Pt-Co-Ni compound Pt12CoNi2 (I4/m) by GGA-PBEsol => density of electronic states g(E) within roughly 0.4 eV on either side of the Fermi level 1.448 states/eV per atom, electron spin polarization in an energy window around EF -22.35 %, maximum atom-resolved spin moment 1.972 μ_B, mixing energy relative to Pt4Ni and Pt4Co in the I4/m structure 0.656 meV atom⁻¹
A15 V3Al by BEEF-vdW => density of electronic states g(E) within roughly 0.4 eV on either side of the Fermi level 1.482 states/eV per atom, electron spin polarization in an energy window around EF -4.73 %, maximum atom-resolved spin moment 0.248 μ_B
Ag-Zn compound Ag4Zn3 (Cmmm) by GGA-PBEsol => density of electronic states g(E) within roughly 0.4 eV on either side of the Fermi level 0.333 states/eV per atom
Zr6ON (P312) by WC => density of electronic states g(E) within roughly 0.4 eV on either side of the Fermi level 0.737 states/eV per atom